First-principles data

r2SCAN+rVV10 run on Cs4TlBi3 (space group Pmm2) finished: nearest-neighbour Bi–Bi distance = 3.04 angstrom, nearest-neighbour Tl–Bi distance = 3.06 angstrom, nearest-neighbour Cs–Bi distance = 3.93 angstrom, nearest-neighbour Cs–Tl distance = 3.97 angstrom